With ωB97M-V//ωB97X-D3(BJ), we obtain for the gas-phase dissociation GaF(OH)2⁻ → Ga(OH)2⁻ + F (remark: not checked against measurements) a reaction energy for dissociation at 0 K of 4.16 eV.

Calculations on the SiH(OH)2 + OH⁺ product channel in the gas-phase dissociation of SiH(OH)3⁺ with ωB97M-V//ωB97X-D3(BJ) (remark: not checked against measurements) yield a reaction energy for dissociation at 0 K of 8.16 eV.

Calculations on the gas-phase dissociation AgCp⁺ → Ag + Cp⁺ with ωB97M-V//ωB97X-D3(BJ) (remark: not checked against measurements) yield a reaction energy for dissociation at 0 K of 2.80 eV.

With ωB97M-V//ωB97X-D3(BJ), we obtain for the gas-phase dissociation GaHI⁺ → GaH⁺ + I (remark: not checked against measurements) a reaction energy for dissociation at 0 K of 2.85 eV.

With ωB97M-V//ωB97X-D3(BJ), we obtain for the gas-phase dissociation Ga(CH2SiMe3)Cl2⁻ → GaCl2 + CH2SiMe3⁻ (remark: not checked against measurements) a reaction energy for dissociation at 0 K of 3.67 eV.

With ωB97M-V//ωB97X-D3(BJ), we obtain for the gas-phase dissociation Rh(NH2)(chd)⁻ → Rh(chd) + NH2⁻ (chd: 1,3-cyclohexadiene) (remark: not checked against measurements) a reaction energy for dissociation at 0 K of 3.10 eV.

With ωB97M-V//ωB97X-D3(BJ), we obtain for the gas-phase dissociation BCl(OEt)⁻ (in loosely held pieces) → BCl + OEt⁻ (remark: not checked against measurements) a reaction energy for dissociation at 0 K of 3.72 eV.

With ωB97M-V//ωB97X-D3(BJ), we obtain for the gas-phase dissociation SnEtCl2⁺ → SnCl2 + C2H5⁺ (remark: not checked against measurements) a reaction energy for dissociation at 0 K of 1.20 eV.

Calculations on the gas-phase dissociation CuH(hfac)⁺ (rearranged) → Cu(hfac) + H⁺ (hfac: hexafluoroacetylacetonato) with ωB97M-V//ωB97X-D3(BJ) (remark: not checked against measurements) yield a reaction energy for dissociation at 0 K of 8.01 eV.

Calculations on the gas-phase dissociation AlMe2(O2CH)⁻ → AlMe2 + O2CH⁻ with ωB97M-V//ωB97X-D3(BJ) (remark: not checked against measurements; the ion is at best metastable) yield a reaction energy for dissociation at 0 K of 2.46 eV.

With ωB97M-V//ωB97X-D3(BJ), we obtain for cleavage of free Ir(C2H4)(CO)⁺ into Ir(C2H4) and CO with the charge remaining on Ir(C2H4) (remark: not checked against measurements) a reaction energy for dissociation at 0 K of 1.94 eV.

With ωB97M-V//ωB97X-D3(BJ), we obtain for the gas-phase dissociation SeMe(SH)⁻ → Se(SH) + CH3⁻ (remark: not checked against measurements) a reaction energy for dissociation at 0 K of 2.96 eV.